{"formula": "a-InGaZnO4 (cooling rate 270 K/ps)", "case": "O atom (bonded to 2 Ga and 1 Zn; 2.48 Å from the defect) at interstitial H (charge -1; as H on metal; nearest metals Ga at 1.7 Å, In at 2.3 Å, Ga at 2.5 Å, Ga at 2.6 Å and Zn at 3.1 Å)", "xc": "r2SCAN", "remark": "not checked against measurements; a learned potential made the glass; usually not the lowest form at this charge; without the cell's charged background, about 0.2 eV higher per unit of positive charge; with the core hole its sign may differ", "initial-state O 1s binding energy relative to the average for oxygen in the defect-free film [eV]": 0.03, "initial-state ΔBE(O 1s) vs. the same atom without the defect [eV]": -0.45}